formula  symmetry  theory  remark  highest-frequency Γ mode without LO–TO splitting [cm⁻¹]
Pt₃S₂Se₂Te₂  C2/m  PBEsol  without LO-TO splitting  336
In₂Ga₂N₃As  P3m1  SevenNet-0 (machine-learned potential)  without LO-TO splitting  549
Sc4AsTe4  C2/m  PBEsol  without LO-TO splitting  251
LaAt3  Cmcm  rVV10  without LO-TO splitting  125
Ta2NbMo3  P4/mmm  PET-OMat-S (machine-learned potential)  without LO-TO splitting  243
YHfIr₂  P4/mmm  PBEsol  without LO-TO splitting  197
CoPdSb₂  P3̄m1  PET-OMat-S (machine-learned potential)  without LO-TO splitting  228
Nb₄AlC₂P  P6̄m2  PBEsol  without LO-TO splitting  636
BaPdAg₂Ga₄  R3̄m  PBEsol  without LO-TO splitting  168
SrHfP₂  R3m  PET-MAD-S 1.6 (machine-learned potential)  without LO-TO splitting  342
Ba₆IrPt  R3̄  PET-OMat-S (machine-learned potential)  without LO-TO splitting  117
Hf2GaN  R3m  PBEsol  without LO-TO splitting  545